First-principles data

We ran scalar-relativistic r²SCAN on an isolated pair of neutral F and Lu atoms (lowest electronic state found, head-on collision, by centre-of-mass energy) (remark: not checked against measurements) and found that its distance of closest approach (at 1000 eV) is 0.488 Å and its distance of closest approach (at 3000 eV) is 0.3341 Å.
We ran scalar-relativistic LDA on a pair of neutral Zn and Rh atoms in vacuum (head-on impact, CM-frame energies, lowest electronic state obtained) (remark: not checked against measurements) and found that its distance of closest approach (at 1 eV) is 1.786 Å, its distance of closest approach (at 3 eV) is 1.694 Å, its distance of closest approach (at 10 eV) is 1.522 Å, its distance of closest approach (at 30 eV) is 1.316 Å, its distance of closest approach (at 100 eV) is 1.064 Å and its distance of closest approach (at 300 eV) is 0.832 Å.
We ran scalar-relativistic Hartree-Fock on a pair of neutral Se and Nb atoms in vacuum (head-on impact, CM-frame energies, lowest electronic state obtained) (remark: not checked against measurements) and found that its distance of closest approach (at 1 eV) is 1.890 Å, its distance of closest approach (at 3 eV) is 1.818 Å, its distance of closest approach (at 10 eV) is 1.648 Å, its distance of closest approach (at 30 eV) is 1.424 Å, its distance of closest approach (at 100 eV) is 1.137 Å and its distance of closest approach (at 300 eV) is 0.871 Å.
We ran scalar-relativistic LDA on a pair of neutral Pd and Pb atoms in vacuum (head-on impact, CM-frame energies, lowest electronic state obtained) (remark: not checked against measurements) and found that its distance of closest approach (at 300 eV) is 1.010 Å, its distance of closest approach (at 1000 eV) is 0.757 Å and its distance of closest approach (at 3000 eV) is 0.557 Å.
When an isolated pair of neutral Zr and Tc atoms (lowest electronic state found, head-on collision, by centre-of-mass energy) is calculated with scalar-relativistic MP2 (remark: not checked against measurements; far from CCSD(T), as second order isn't enough), the distance of closest approach (at 30 eV) is 1.310 Å.
We ran scalar-relativistic ωB97M-V on a pair of neutral Sr and Tl atoms in vacuum (head-on impact, CM-frame energies, lowest electronic state obtained) (remark: not checked against measurements) and found that its distance of closest approach (at 300 eV) is 0.981 Å, its distance of closest approach (at 1000 eV) is 0.729 Å and its distance of closest approach (at 3000 eV) is 0.529 Å.
We ran scalar-relativistic LDA on a pair of neutral S and Ga atoms in vacuum (head-on impact, CM-frame energies, lowest electronic state obtained) (remark: not checked against measurements) and found that its distance of closest approach (at 1 eV) is 1.545 Å, its distance of closest approach (at 3 eV) is 1.492 Å, its distance of closest approach (at 10 eV) is 1.366 Å, its distance of closest approach (at 30 eV) is 1.178 Å, its distance of closest approach (at 100 eV) is 0.916 Å and its distance of closest approach (at 300 eV) is 0.699 Å.
We ran scalar-relativistic LDA on a pair of neutral N and Ni atoms in vacuum (head-on impact, CM-frame energies, lowest electronic state obtained) (remark: not checked against measurements) and found that its distance of closest approach (at 1 eV) is 1.196 Å, its distance of closest approach (at 3 eV) is 1.154 Å, its distance of closest approach (at 10 eV) is 1.054 Å, its distance of closest approach (at 30 eV) is 0.904 Å, its distance of closest approach (at 100 eV) is 0.705 Å and its distance of closest approach (at 300 eV) is 0.536 Å.
When a pair of neutral Li and Ge atoms in vacuum (head-on impact, CM-frame energies, lowest electronic state obtained) is calculated with scalar-relativistic LDA (remark: not checked against measurements), the distance of closest approach (at 1000 eV) is 0.2716 Å and the distance of closest approach (at 3000 eV) is 0.1615 Å.
We ran scalar-relativistic PBE0 on a pair of neutral Sc and Rh atoms in vacuum (head-on impact, CM-frame energies, lowest electronic state obtained) (remark: not checked against measurements) and found that its distance of closest approach (at 1 eV) is 1.535 Å, its distance of closest approach (at 3 eV) is 1.489 Å, its distance of closest approach (at 10 eV) is 1.382 Å, its distance of closest approach (at 30 eV) is 1.225 Å, its distance of closest approach (at 100 eV) is 1.006 Å and its distance of closest approach (at 300 eV) is 0.800 Å.
We ran scalar-relativistic ωB97M-V on a pair of neutral Sr and Au atoms in vacuum (head-on impact, CM-frame energies, lowest electronic state obtained) (remark: not checked against measurements) and found that its distance of closest approach (at 1000 eV) is 0.718 Å and its distance of closest approach (at 3000 eV) is 0.524 Å.
When a pair of neutral Na and Hf atoms in vacuum (head-on impact, CM-frame energies, lowest electronic state obtained) is calculated with scalar-relativistic MP2 (remark: not checked against measurements; lacks spin-orbit coupling, which matters here; less sure, as one determinant describes the pair poorly), the distance of closest approach (at 1 eV) is 2.367 Å.
We ran scalar-relativistic Hartree-Fock on an isolated pair of neutral H and Xe atoms (lowest electronic state found, head-on collision, by centre-of-mass energy) (remark: not checked against measurements) and found that its distance of closest approach (at 1000 eV) is 0.2116 Å and its distance of closest approach (at 3000 eV) is 0.1126 Å.
When a pair of neutral In and Xe atoms in vacuum (head-on impact, CM-frame energies, lowest electronic state obtained) is calculated with scalar-relativistic PBE0 (remark: not checked against measurements), the distance of closest approach (at 1 eV) is 2.639 Å, the distance of closest approach (at 3 eV) is 2.313 Å, the distance of closest approach (at 10 eV) is 1.944 Å, the distance of closest approach (at 30 eV) is 1.613 Å, the distance of closest approach (at 100 eV) is 1.273 Å and the distance of closest approach (at 300 eV) is 1.006 Å.
When a pair of neutral Ir and Pb atoms in vacuum (head-on impact, CM-frame energies, lowest electronic state obtained) is calculated with scalar-relativistic CCSD(T) (remark: not checked against measurements; lacks spin-orbit coupling, which matters here), the distance of closest approach (at 1 eV) is 1.979 Å, the distance of closest approach (at 3 eV) is 1.913 Å, the distance of closest approach (at 10 eV) is 1.770 Å, the distance of closest approach (at 30 eV) is 1.568 Å and the distance of closest approach (at 100 eV) is 1.304 Å.
We ran scalar-relativistic PBE0 on a pair of neutral Fe and Ba atoms in vacuum (head-on impact, CM-frame energies, lowest electronic state obtained) (remark: not checked against measurements) and found that its distance of closest approach (at 1000 eV) is 0.624 Å and its distance of closest approach (at 3000 eV) is 0.4487 Å.